DFT results

Q: What does GGA-PBEsol give for Mn3Al [I4/mmm, No. 139]?
A: The volume is 12 Å³/atom.

Q: What does WC give for ordered Sc0.5In0.5N [P4/mmm, No. 123] (-0.75% uniaxial strain along [001]) (remark: doubtful)?
A: The hole mass (harmonic mean over directions) is 0.529 m_e.